## monoclinic Rb₂NpSbTe₄ (P2/m, No. 10)
r²SCAN+rVV10 results
calculated Eg (direct): 1.09 eV
calculated E_gap with SO coupling: 0.70 eV

## triclinic Li₁₁Nb₁₂O₃₆ (P1, No. 1)
r²SCAN shifted to the HSE06 gap results
calculated energy difference ΔE (absorption onset minus band gap): 0.45 eV
direct-transition absorption onset at α = 10 × 10⁴ cm⁻¹: 5.52 eV
absorption coefficient at 589 nm from direct transitions: 0.00 per μm
maximum theoretical PV efficiency for a 0.5-micrometer-thick absorber (direct absorption only): 6.5 %

## rhombohedral K₃Y₃TeS₈ (R3̄m, No. 166)
r²SCAN+rVV10 results
shortest Te–S bond length: 2.68 Å
shortest Y–S bond length: 2.74 Å
shortest K–S bond length: 3.17 Å

## triclinic Rb₃NI (P1̄, No. 2)
r²SCAN+rVV10 results
mean atomic volume: 53.2 Å³ per atom

## trigonal AgCuSnF₆ (P3̄1c, No. 163)
r²SCAN results
theoretical density: 4.99 g cm⁻³

## weberite-type Na₂NiAlF₇
r²SCAN+U results
avg. Bader charge (Na): 0.92 e
avg. Bader charge (Ni): 1.51 e
avg. Bader charge (Al): 2.64 e
avg. Bader charge (F): -0.86 e

## BaPd5In2 (Immm)
r²SCAN results
spectral reflectance R(λ) at 450 nm: 57 %
spectral reflectance R(λ) at 550 nm: 59 %
spectral reflectance R(λ) at 633 nm: 60 %
spectral reflectance R(λ) at 650 nm: 60 %

## monoclinic PtV₂Se₇ (C2/m, No. 12)
r²SCAN+rVV10 results
ΔEf: -0.57 eV per atom

## Sc3RuPt2Ge3 (Amm2)
r²SCAN results
ΔEf: -1.03 eV per atom

## orthorhombic CmWN₃ (Ama2, No. 40)
r²SCAN results
convex hull distance ΔE_hull: 19 meV atom⁻¹
cohesive energy per atom: 6.30 eV per atom
theoretical density: 10.11 g cm⁻³
net magnetic moment: 0.00 μB per formula unit
formation energy with SOC: -1.055 eV per atom

## YbMg2Sb2 (P-3m1)
HSE06 results
calculated Eg: 0.84 eV

## rhombohedral SrNiCr₂O₈ (R3̄, No. 148)
r²SCAN+U results
avg. Bader charge (Sr): 1.71 e
avg. Bader charge (Ni): 1.46 e
avg. Bader charge (Cr): 2.17 e
avg. Bader charge (O): -0.94 e